DFT results

[DFT (LDA)] Pd3Zn in P63/mmc: density of states within about 0.2 eV of the Fermi energy = 1.107 states/eV per atom